Ba3Sn2S7 [P21/c]
functional: r2SCAN+rVV10
remark: without LO-TO splitting
highest-frequency Γ mode without LO–TO splitting: 406 cm⁻¹

mullite-type Mn2YO5
functional: r2SCAN+U
remark: without LO-TO splitting
highest-frequency Γ mode without LO–TO splitting: 716 cm⁻¹

SrRb2P2O6 [C2/m, #12]
functional: r2SCAN
remark: without LO-TO splitting
highest-frequency Γ mode without LO–TO splitting: 1072 cm⁻¹

SnS2O6F2 [P21/c]
functional: r2SCAN+rVV10
remark: without LO-TO splitting
highest-frequency Γ mode without LO–TO splitting: 1332 cm⁻¹